First-principles data

compound	system	method	result
transition state 1 of the Si(OH)2F-OSiH3 + OH⁻ reaction in water (Si–O scission, cluster model of SiO2)	6 further explicit waters, etchant at 1 mol/L, associative path; at this point: Si-O forms	ωB97M-V/SMD//B3LYP-D4	Si-O WBO (bond to leaving group) 0.67; IAO partial charge of the central Si 1.89 e; partial charge on the leaving oxygen from intrinsic atomic orbital analysis -1.03 e; forming-bond Si–O Wiberg index 0.24
first transition state in the aqueous cleavage of the Si-O bond of Si(NH2)2(OH)-OSiH3 (a cluster model of silicon oxynitride) by F⁻ with NH4⁺	3 further explicit waters, etchant at 1 mol/L, its parts already together, associative path; at this point: Si-O forms and H transfer	ωB97M-V/SMD//B3LYP-D4	Si-O WBO (bond to leaving group) 0.74; IAO partial charge of the central Si 1.86 e; partial charge on the leaving oxygen from intrinsic atomic orbital analysis -1.01 e; forming-bond Si–O Wiberg index 0.06
first TS of aqueous Si–O bond scission in the low-k OSG cluster model Si(CH3)2(OH)–OSi(OH)3 by the H2F3⁻ anion	3 further explicit waters, etchant at 1 mol/L, associative path; at this point: Si-F forms and H transfer	ωB97M-V/SMD//B3LYP-D4	Si-O WBO (bond to leaving group) 0.53; IAO partial charge of the central Si 1.69 e; partial charge on the leaving oxygen from intrinsic atomic orbital analysis -0.97 e; forming-bond Si–F Wiberg index 0.21
initial intermediate of aqueous acid hydrolysis with H3O⁺ of the Si-O bond in Si(OH)F2-OSiH3, a cluster model for SiO2	1 further explicit water, etchant at 1 mol/L, associative path; at this point: adduct	ωB97M-V/SMD//B3LYP-D4	Si-O WBO (bond to leaving group) 0.73; IAO partial charge of the central Si 2.02 e; partial charge on the leaving oxygen from intrinsic atomic orbital analysis -1.02 e